First-principles data

compound	symmetry	theory	Sr-site bond distance averaged over the first neighbor shell [Å]
La2Sr2S3OCl2	Pm, no. 6	DFT (PBEsol)	2.767
Sr4Pt	P2/m, no. 10	DFT (PBEsol)	2.944
Sr9Te2Se	C2/m, no. 12	r2SCAN meta-GGA	4.046